Calculated properties

formula  case  functional  result
product complex (PC) for the ligand exchange HfF<sub>4</sub>(g) + AlH<sub>3</sub>(g) → HfHF<sub>3</sub>(g) + AlH<sub>2</sub>F(g)  multiplicity = 1  ωB97X-D3(BJ)  separation of the aluminum and fluorine atoms between which the reaction forms a bond 1.81 Å; Mayer bond order of the Al–F bond formed in the reaction 0.60
product complex (PC) for the ligand exchange TaF<sub>5</sub>(g) + Al(CH<sub>3</sub>)<sub>3</sub>(g) → Ta(CH<sub>3</sub>)F<sub>4</sub>(g) + Al(CH<sub>3</sub>)<sub>2</sub>F(g)  multiplicity = 1  ωB97X-D3(BJ)  separation of the aluminum and fluorine atoms between which the reaction forms a bond 1.84 Å; Mayer bond order of the Al–F bond formed in the reaction 0.54
ligand-exchange pathway from RhF<sub>6</sub> + AlH<sub>3</sub> to RhHF<sub>5</sub> + AlH<sub>2</sub>F in the gas phase  -  ωB97X-D3(BJ)  r_Al–F (new bond in product 2) 1.66 Å; MBO(Al–F) for the new bond in the second product 1.08; Hirshfeld charge on Al in the second product 0.61 e
gaseous AlF3(NHMe2)  name: (dimethylamine)trifluoroaluminium  ωB97X-D3(BJ)  distance between the central Al atom and a coordinating F atom 1.667 Å; R_Al–N 1.979 Å; F–Al–F angle 116 °; smallest angle subtended at aluminum by its fluorine and nitrogen neighbours 101 °; max. bond angle F-Al-N 102 °